* HfAl4C4 (space group No. 164): DFT-r2SCAN plasma energy ħω_p 1.7 eV, Fermi velocity v_F (rms) 0.39 ×10⁶ m/s, total DOS at the Fermi level (both spins) 0.09 per eV per atom, electron–phonon coupling constant λ 0.26, transport electron-phonon coupling constant 0.36, energy below which phonons contribute 50% of the transport coupling constant λ_tr 42 meV
* vanadyl molybdate (space group No. 8): r2SCAN+U+rVV10 and HSE06 max. thickness-shear k² 10.3 %, highest transverse thin-film piezoelectric coefficient e_31,f 0.80 C m⁻², largest energy harvesting figure of merit e_31,f²/ε 10.4 GPa